First-principles data

TPSS predicts that YRu4As6P6 (R-3) (remark: doubtful: it includes the strain energy of another functional's geometry) has an energy of mixing from YRu4P12 and YRu4As12 in the Im-3 structure of 29.18 meV/atom.